Simulation summary

Si(100)-(2×1) passivated with one F per dimer atom (two per dimer), etch step (*Ge)(*Si)(*SiF)SiF + HF(g) → (*Ge)(*Si)SiF2 + *SiHF (HF breaking the Si-Si dimer bond; Ge in place of one of the site's Si neighbours), A = 1.18 nm² per surface cell
functional: rev-vdW-DF2//r²SCAN+rVV10
remark: not checked against measurements
adsorption energy before reaction (negative if bound): -0.33 eV
reaction energy (from the separated reactants to the product): -1.47 eV